Formula  Symmetry  Case  Method  Remark  Result
monoclinic zirconium dioxide  -  N(O)-N(O), charge +2, spin 1, on the O site with 3 Zr at a mean 2.09 Å and the O site with 3 Zr at a mean 2.09 Å, about C1 symmetry, nucleus: Zr with 6 O at 2.08 to 2.26 Å and 1 N at 2.29 Å, 3.04 Å from the atom with the most spin  HSE06  the ground state is unsure  quadrupolar coupling constant of ⁹¹Zr -31.6 MHz; EFG asymmetry parameter η 0.16; integrated spin magnetization in the atom's Voronoi volume 0.037 electrons; site-projected net spin of s character (PAW sphere) 0.009 electrons; integrated p spin density inside the atomic PAW sphere 0.003 electrons; d-orbital spin population in the atom's PAW sphere 0.022 electrons
ordered Hf0.5Zr0.5O2  Pc, No. 7  Al(Hf)-Y(Hf), polar orthorhombic phase, Hf and Zr in alternate (001) planes, charge -1, spin 1/2, about C1 symmetry, nucleus: Zr with 7 O at 2.06 to 2.33 Å, 3.62 Å from the atom with the most spin  HSE06  this charge is never the stable one  quadrupolar coupling constant of ⁹¹Zr -28.7 MHz; EFG asymmetry parameter η 0.71; integrated spin magnetization in the atom's Voronoi volume -0.001 electrons; site-projected net spin of s character (PAW sphere) -0.001 electrons; d-orbital spin population in the atom's PAW sphere -0.001 electrons